DFT results

r2SCAN predicts that Ta2MnFeIr2Zn2 in No. 115 has a shortest Ta–Fe bond length of 2.63 Å, a shortest Ta–Ir bond length of 2.63 Å, a shortest Fe–Zn bond length of 2.65 Å, a shortest Ir–Zn bond length of 2.65 Å and a shortest Mn–Zn bond length of 2.68 Å. r2SCAN predicts that ThNi2P2 in Pnma has a shortest Ni–P bond length of 2.20 Å and a shortest Th–P bond length of 2.89 Å.